Simulation summary

Task: estimate the MS2 result for B2Si2Ge2AsP [#81] (remark: doubtful: it includes the strain energy of another functional's geometry).
Answer: ΔE_mix vs. P-4 BSiGeAs and P-4 BSiGeP 5.106 meV/atom